Simulation summary

formula	space group	functional	remark	me* [m₀]
Ga2AlB2N5	Cm	r²SCAN+D3(BJ)	-	0.40
GaB4As4Sb	No. 44	HISS	-	0.30
Ca2In2I5Cl	Amm2	TASK	-	1.70
Rb2TaSBr5	No. 107	TASK	doubtful	1.66
Ba3SrHf2Se4S4	No. 1	DFT (PBEsol)	doubtful	1.39
Sr2SeF2	No. 139	DFT (r2SCAN)	-	0.62
lead titanium fluoride (PbTiF6)	No. 225	vdW-DF-cx	-	3.27
Tl2PbI3Cl	Cm	MVS	-	0.60
PbGe2Cl6	No. 12	LAK	-	0.54
indium aluminum oxide (InAlO3)	No. 148	DFT (PBEsol)	-	0.27
beryllium cadmium zinc selenide (Be2CdZn3Se6)	No. 156	DFT (r2SCAN)	-	0.16
rubidium sodium magnesium chloride (RbNaMgCl4)	No. 107	DFT (r2SCAN)	-	0.43
CsIF	No. 139	DFT (r2SCAN)	-	1.07
strontium zinc tungsten oxide (SrZnWO5)	No. 15	DFT (PBEsol)	doubtful	1.51
CsIn4Cl5	I4/m	vdW-DF3-opt2	-	0.65
Cd3PbSTe3	No. 156	DFT (r2SCAN)	-	0.28